DFT results

orthorhombic InB3N4 (space group Pmm2) by DFT-LDA (remark: doubtful: it includes the strain energy of another functional's geometry) → formation energy -0.49 eV per atom
Sc2InGaN4 (space group C2) by DFT-LDA → formation energy -1.23 eV per atom
hexagonal NiHI (space group P6_3/mmc) by DFT (PBEsol) → formation energy -0.01 eV per atom
trigonal NaCaLaCl6 (space group P312) by DFT (PBE) → formation energy -2.27 eV per atom
rhombohedral ordered ScGa0.5Al0.5O3 (space group R3) by r2SCAN meta-GGA (remark: doubtful: it includes the strain energy of another functional's geometry) → formation energy -3.19 eV per atom
GaAlN2 (space group Pna21) by DFT-LDA (remark: doubtful: it includes the strain energy of another functional's geometry) → formation energy -1.20 eV per atom
TiTaW6 (space group Pmmm) by PET-MAD-S 1.6 (machine-learned potential) → formation energy -0.08 eV per atom
tetragonal ordered MgZr0.5Ti0.5O3 (space group P4/mmm) by DFT (PBE) → formation energy -2.50 eV per atom
rhombohedral ScInGa2O6 (space group R3) by DFT (PBEsol) → formation energy -2.27 eV per atom
Sb2GaP2As (space group Cm) by DFT-LDA (remark: doubtful: it includes the strain energy of another functional's geometry) → formation energy 0.12 eV per atom
rhombohedral NaAuBr2 (space group R-3m) by DFT (PBEsol) → formation energy -0.72 eV per atom
tetragonal Bi2ScAlO6 (space group P4/mmm) by DFT (PBE) → formation energy -2.01 eV per atom